According to PET-OMat-S (machine-learned potential), HfMoN2 in P-6m2 (+1.2% biaxial strain in the (11-20) plane) has a strain energy of 5.402 meV per atom and an average of the two in-plane principal stresses (tension taken as positive) of 6.468 GPa.
At the SevenNet-0 (machine-learned potential) level, PtNiGe in Pm (+2% axial strain along [001] at fixed cross-section) shows a strain energy of 3.031 meV per atom and a σ_uniaxial (tensile > 0) of 3.386 GPa.
At the rigid-ion Morse (force field) level, alpha-quartz GeO2 in P3121 ((0001) plane strained biaxially by -1.2%) shows a strain energy of 0.598 meV per atom and an average of the two in-plane principal stresses (tension taken as positive) of -0.493 GPa.
According to PET-OMat-S (machine-learned potential), ordered CsCl0.2Br0.8 in I4/m (+1.5% shear, axes [100] and [001]) has a strain energy of 0.117 meV per atom and a shear component of the stress tensor of 0.051 GPa.